DFT results

DFT (r2SCAN) predicts that F substituting for O (site 2 of 3) in KLaTi2O6 in Imm2 (1 in 24) has a lattice constant a of 5.519 Å, a lattice constant b of 7.848 Å, a lattice constant c of 5.528 Å, a mean distance from the doped site to its 2 nearest neighbours of 2.115 Å and a change in volume per atom of 0.588 %.
DFT-PBEsol predicts that tetragonal ordered In0.8Al0.2P0.8Sb0.2 in I-4m2, tetragonal has a lattice constant a of 4.185 Å, a lattice constant c of 29.57 Å, a density of 4.693 g/cm³, a mean distance to the nearest neighbour of 2.532 Å and a shortest distance between two atoms of 2.420 Å.
DFT (r2SCAN) gives silicon replacing cobalt in delafossite PdCoO2 in R-3m, rhombohedral (site fraction 1/7) a lattice constant a of 2.815 Å, a lattice constant c of 17.84 Å, a mean distance from the doped site to its 6 nearest neighbours of 1.795 Å and a change in volume per atom of -0.261 %.
DFT (r2SCAN) gives Pb substituting for Ag in Ag2HgSnS2Te2 in Fmm2 (1 in 8) a lattice constant a of 8.633 Å, a lattice constant b of 8.989 Å, a lattice constant c of 12.37 Å, a mean distance from the doped site to its 4 nearest neighbours of 2.974 Å and a change in volume per atom of 2.923 %.
DFT (r2SCAN) gives tetragonal NbFe4Pt5 in P4/mmm, tetragonal a lattice constant a of 2.759 Å, a lattice constant c of 18.89 Å, a density of 14.91 g/cm³, a mean distance to the nearest neighbour of 2.693 Å and a shortest distance between two atoms of 2.679 Å.
DFT (r2SCAN) predicts that Cl substituting for O (site 2 of 8) in MgNb3O8 in Cm (6.25% Cl) has a lattice constant a of 13.16 Å, a lattice constant b of 3.883 Å, a lattice constant c of 6.822 Å, a mean distance from the doped site to its 3 nearest neighbours of 2.476 Å and a change in volume per atom of 4.776 %.
DFT (r2SCAN) predicts that aluminum replacing lead in monoclinic Sr2CaPbS4 in P2/m, monoclinic (16.7% Al doping) has a lattice constant a of 7.237 Å, a lattice constant b of 4.186 Å, a lattice constant c of 7.279 Å, a mean distance from the doped site to its 6 nearest neighbours of 2.805 Å and a change in volume per atom of -1.321 %.
DFT (r2SCAN) gives WSn3S4Se4 in Cm a lattice constant a of 12.99 Å, a lattice constant b of 7.585 Å and a lattice constant c of 7.518 Å.
DFT (r2SCAN) gives niobium replacing vanadium in tetragonal Ta5VSn2 in P-4m2, tetragonal (site fraction 1/4) a lattice constant a of 5.278 Å, a lattice constant c of 5.214 Å, a mean distance from the doped site to its 14 nearest neighbours of 3.079 Å and a change in volume per atom of 0.716 %.
hybrid DFT (HSE06) predicts that tetragonal Pb2OF2 in P42/nmc, tetragonal has a lattice constant a of 8.294 Å, a lattice constant c of 5.772 Å, a density of 7.836 g/cm³, a mean distance to the nearest neighbour of 2.347 Å and a shortest distance between two atoms of 2.224 Å. Measurements on Pb2OF2 (P42/nmc) find a = 8.155, c = 5.722 Å (single crystal, X-ray diffraction) and a density of 8.16 g/cm³ (single crystal, measured density).
DFT (r2SCAN) gives NbV6Mo2 in C2/m a lattice constant a of 9.610 Å, a lattice constant b of 3.061 Å, a lattice constant c of 9.177 Å, a density of 7.612 g/cm³, a mean distance to the nearest neighbour of 2.588 Å and a β of the conventional cell of 107.4 °.
DFT (r2SCAN) predicts that orthorhombic Y6PdCu5 in Cmmm, orthorhombic has a lattice constant a of 4.905 Å, a lattice constant b of 14.74 Å and a lattice constant c of 6.938 Å.